formula, space group, theory, theoretical bandgap [eV]
MgPNS2, I-4, r²SCAN+rVV10, 4.20
α-V₄As₃, "Cmcm, orthorhombic", DFT-r2SCAN, 0.00